DFT results

Within r²SCAN+U, SnIn₂MnO₆ (R3) is found to have an E above hull of 17 meV per atom, a mass per unit volume of 6.69 g/cm3 and a spin-orbit-corrected formation energy per atom of -1.940 eV per atom.

Within r²SCAN + SOC, C₁₄H₁₃NO (Pc) is found to have a band gap Eg including spin-orbit coupling (r2SCAN) of 2.45 eV.

AlRu₄Zr₃ (Pmmm) was studied in r2SCAN meta-GGA, where its Zr 4d orbital occupancy per atom equals 2.9, its occupied Zr 4d band centre relative to EF equals -2.75 eV, its Ru 4d orbital occupancy per atom equals 7.4, its occupied Ru 4d band centre relative to EF equals -2.38 eV, its Al 3p orbital occupancy per atom equals 2.1 and its occupied Al 3p band centre relative to EF equals -3.23 eV.

Within r²SCAN+U, CrP₄O₁₁ (P2₁/c) is found to have a calculated Eg (direct) of 2.35 eV.